First-principles data

compound; space group; system; functional; remark; result
Au4Ag4Sn (110) surface; #139; 6.3 Å thick film; DFT-PBEsol; doubtful; density of states within about 0.2 eV of the Fermi level 0.393 states/eV per atom
tetragonal U3Si (101) surface; -; 4.8 Å thick film; DFT-r2SCAN; -; density of states within about 0.2 eV of the Fermi level 2.245 states/eV per atom
Sc2RuPd (110) surface; #123; 6.8 Å thick film; DFT-PBEsol; -; density of states within about 0.2 eV of the Fermi level 0.727 states/eV per atom
Ta4GeSi (101) surface; #124; 5.9 Å thick film; BEEF-vdW; -; density of states within about 0.2 eV of the Fermi level 0.930 states/eV per atom
Fe6SiGe2 (10-10) surface; #189; 5.6 Å thick film; DFT-PBEsol; -; "density of states within about 0.2 eV of the Fermi level 0.902 states/eV per atom; spin polarisation near the Fermi level -58.93 %; largest spin moment on one atom 2.502 μB"
Pt2AuAg3 (0001) surface; #164; 14.1 Å thick film; r2SCAN+D3(BJ); doubtful; density of states within about 0.2 eV of the Fermi level 0.360 states/eV per atom
LaAu2AgAl2; #164; -; HISS; -; density of states within about 0.2 eV of the Fermi level 0.395 states/eV per atom
Ti3In (100) surface; #139; 6.0 Å thick film; DFT-PBEsol; -; density of states within about 0.2 eV of the Fermi level 1.650 states/eV per atom